First-principles data

crystal & symmetry & method & result & lab value \\
\hline
C12H15NO8S & P2_1 & r²SCAN+rVV10 & energy above the hull (EAH) 269 meV per atom; cohesive energy 4.70 eV/atom; crystal density 1.62 g cm⁻³ & - \\
HfZr2S6 & C2/m & r²SCAN+rVV10 & electron effective mass m* 0.72 m0 & - \\
Sr(ClO3)2 & Fdd2 & r²SCAN & non-SOC r2SCAN band gap 5.83 eV & - \\
Ti3Ir4In & P4/mmm & r²SCAN & volume-normalised absorption cross-section of a small spherical particle in water over 400–700 nm 7.9 μm²/μm³; volume-normalised absorption cross-section of a small spherical particle in water over 700–1350 nm 4.0 μm²/μm³ & - \\
Ba3SrCa2S6 & C2/m & r²SCAN+rVV10 & electron density-of-states effective mass 1.1 m0; effective density of states in the conduction band at 300 K 2.8e+19 per cm³; energy difference between the first and second conduction bands 0.57 eV; mh 0.98 m0; hole DOS effective mass 1.1 m0; valence band effective density of states Nv at 300 K 2.9e+19 per cm³ & - \\
Cs3SnPSe7 & P-1 & r²SCAN+rVV10 & energy above the hull (EAH) 0.0 meV per atom; cohesive energy 3.22 eV/atom; crystal density 4.36 g cm⁻³; E_form (SOC) -0.862 eV/atom & density = 4.297 g/cm³ (triclinic, single crystal, X-ray density) \\
Ag2SnSiS4 & Pmn2_1 & r²SCAN & Si–S nearest-neighbor distance 2.11 Å; Ag–S nearest-neighbor distance 2.55 Å; Sn–S nearest-neighbor distance 2.62 Å & - \\
CoGaGe & Pnma & r²SCAN & E_f -0.07 eV/atom & - \\
CsGaHP3O10 & C2 & r²SCAN & electron effective mass m* 0.50 m0 & - \\
Sc2RuAl3 & R-3m & r²SCAN & optical reflectivity R at 450 nm 49 %; optical reflectivity R at 550 nm 50 %; optical reflectivity R at 633 nm 54 %; optical reflectivity R at 650 nm 54 % & - \\
ThO2 & Pnma & r²SCAN & E_f -4.06 eV/atom & ThO2 (face-centered cubic, Fm-3m): formation enthalpy = -293.2 kcal/mol (298 K) \\
Na2TlTiCl6 & P1 & r²SCAN+U+rVV10 & electron effective mass at 21° from [01−1] 9.5 m0; electron effective mass at 25° from [111] 15 m0; electron effective mass at 7° from [1−10] 20 m0 & - \\